First-principles data

divanadium nitride (V2N) in P-31m, cadmium diffusion by exchange with a vacancy, on the V sublattice, in a pair with one V vacancy; DFT (r2SCAN); Bader charge of Cd (in the lowest state) 0.34 e; magnetic moment of Cd (in the lowest state) 0 μB; relaxation volume (in the lowest state) 3.3 Å³; shortest Cd-N distance (in the lowest state) 2.25 Å; shortest Cd-V distance (in the lowest state) 2.61 Å